{"formula": "rhombohedral perovskite CuLaO3", "xc": "MN12-SX", "theoretical Eg [eV]": 0.00}
{"formula": "ClF4K5", "sg": "R-3m, No. 166", "case": "point defect V_F× (site 1 of 2), 40-atom cell, from the pure elements", "xc": "r2SCAN", "E_form [eV]": 6.51}
{"formula": "AlNbC2", "sg": "R-3m", "case": "(11-20) surface, 6.2 Å film", "xc": "mBEEF", "ionization potential (IP) [eV]": 4.36}
{"formula": "TaNbW4Mo2", "sg": "P-4m2", "xc": "v2-sregTM", "DOS within ~0.4 eV of EF [states/eV per atom]": 0.432}
{"formula": "Mg11YCu", "sg": "C2/m", "case": "Li substituting for Mg (next to 1 Cu, 9 Mg and 2 Y), 2.27% Li", "xc": "r2SCAN", "lattice parameter a [Å]": 5.735, "lattice parameter b [Å]": 14.25, "c [Å]": 7.542, "average bond length at the dopant site (12 nearest neighbors) [Å]": 3.115, "volume change per atom [%]": -0.265}
{"formula": "In3GaAs3Sb", "sg": "R3m", "case": "Ge substituting for Ga, 1 in 4", "xc": "r2SCAN", "lattice parameter a [Å]": 4.343, "average bond length at the dopant site (4 nearest neighbors) [Å]": 2.644, "volume change per atom [%]": 1.016}
{"formula": "W3MoS7Se", "sg": "Pm", "case": "sheet, 2 layers", "xc": "rev-vdW-DF2", "theoretical direct band gap [eV]": 1.459}
{"formula": "PtPd4Bi", "case": "(010) film, about 8 Å thick (on the ordered crystal's own axes)", "xc": "HSE12", "DOS within ~0.2 eV of EF [states/eV per atom]": 0.357}
{"formula": "CuScY", "sg": "I4mm, No. 107", "case": "point defect V_Sc×, 27-atom cell", "xc": "N12", "DOS within ~0.4 eV of EF [states/eV per atom]": 1.194}
{"formula": "AgAu2(001) slab", "sg": "I4/mmm, No. 139", "case": "6.1 Å film", "xc": "BEEF-vdW", "DOS within ~0.2 eV of EF [states/eV per atom]": 0.355}
{"formula": "Ru3Ta(0001) slab", "sg": "P63/mmc, No. 194", "case": "4.3 Å film", "xc": "r2SCAN", "electron work function [eV]": 4.58}
{"formula": "SnZr2(100) slab", "sg": "Pnma, No. 62", "case": "8.9 Å film", "xc": "PBEsol", "electron work function [eV]": 3.72}
{"formula": "FeBi2", "sg": "I4/mcm", "case": "Sn substituting for Bi, 1 in 16", "xc": "SevenNet-0 (machine-learned potential)", "energy of substitution [eV]": -0.41}
{"formula": "MoWSe6", "sg": "Amm2", "xc": "LDA", "cell volume per atom [Å3/atom]": 23.7}
{"formula": "Cu2HfS3(010) slab", "sg": "P21/m, No. 11", "case": "5.5 Å film", "xc": "PBEsol", "remark": "doubtful: the gap is so narrow that the bands may be crossed or inverted", "theoretical direct band gap [eV]": 0.164}
{"formula": "Ni3Si4(010) slab", "sg": "C2/m, No. 12", "case": "9.0 Å film", "xc": "LDA", "theoretical Eg [eV]": 0.00}
{"formula": "stannite Cu2HgSiTe4", "xc": "AM05", "remark": "doubtful: the gap is so narrow that the bands may be crossed or inverted", "theoretical Eg [eV]": 0.04}
{"formula": "AlPd2Y2(101) slab", "sg": "P4/mbm, No. 127", "case": "11.7 Å film", "xc": "optB88-vdW", "DOS within ~0.2 eV of EF [states/eV per atom]": 0.662}
{"formula": "AgTe2Tl3", "sg": "P21/c, No. 14", "case": "point defect Pb_Tl (12-fold site), 1 in 12", "xc": "r2SCAN", "theoretical largest Eg near the Fermi energy [eV]": 0.642, "theoretical occupied-unoccupied gap [eV]": 0.000}
{"formula": "L12 Co3V", "case": "point defect Ni_V, 1 in 8", "xc": "PBEsol", "energy of substitution [eV]": 2.01}
{"formula": "BaFeO5Sr2", "sg": "Immm, No. 71", "xc": "LDA", "remark": "doubtful: it includes the strain energy of another functional's geometry", "ΔHf [eV per atom]": -2.80}
{"formula": "Al12Si", "sg": "Im-3, No. 204", "xc": "rev-vdW-DF2", "remark": "doubtful: it includes the strain energy of another functional's geometry", "ΔHf [eV per atom]": 0.09}
{"formula": "Y2Sc3In3N8", "sg": "P-4m2", "case": "neutral Y-on-In antisite (site 3 of 3), 32-atom cell, from the pure elements", "xc": "PET-OMAD-S+D3(BJ) (machine-learned potential)", "E_form [eV]": -4.27}
{"formula": "La2Ir2Al2Ga", "sg": "C2/m", "xc": "PET-OMAD-S (machine-learned potential)", "polycrystalline transverse sound velocity [km/s]": 1.879, "Debye temperature from elastic constants [K]": 230.6}
{"formula": "F6IrLi(10-10) slab", "sg": "R-3, No. 148", "case": "4.5 Å film", "xc": "HSE06", "theoretical Eg [eV]": 1.61}
{"formula": "chalcopyrite CuInSe2", "sg": "I-42d", "case": "Hg substituting for Cu, 1 in 8", "xc": "r2SCAN", "energy of substitution [eV]": 1.20}
{"formula": "SnSb3", "sg": "Pmm2", "case": "Si substituting for Sb (next to 2 Sb and 4 Sn), 1 in 24", "xc": "r²SCAN+SOC", "remark": "doubtful: the cells may differ in a second way, such as a distortion that only some of them made, so their differences needn't come from the stated change", "DOS within ~0.4 eV of EF [states/eV per atom]": 0.417}
{"formula": "VW", "case": "slab cut parallel to the (001) plane, about 9 Å thick ({110} on the underlying cubic axes)", "xc": "MS-PBEl", "electron work function [eV]": 4.74}
{"formula": "GdMnO8Sb2", "sg": "P2, No. 3", "xc": "HISS", "remark": "doubtful: the cell and its end members may not have kept one structure", "ΔH_mix relative to GdSbO4 (P2/c) and MnSbO4 (P2/c) [meV/atom]": 60.30}
{"formula": "tantalum disilicide", "sg": "P3212, No. 153", "case": "point defect Li_Ta, 1 in 9", "xc": "r2SCAN", "lattice parameter a [Å]": 4.754, "c [Å]": 6.597, "average bond length at the dopant site (10 nearest neighbors) [Å]": 2.673, "volume change per atom [%]": -0.278}
{"formula": "Ag2In2SiS6", "sg": "Cc", "case": "Sb substituting for Si, 1 in 4", "xc": "HSE06", "remark": "doubtful: it includes the strain energy of another functional's geometry", "energy of substitution [eV]": 3.45}
{"formula": "Pt4Sn(001) slab", "sg": "Imma, No. 74", "case": "7.3 Å film", "xc": "r²SCAN+SOC", "DOS within ~0.2 eV of EF [states/eV per atom]": 0.939}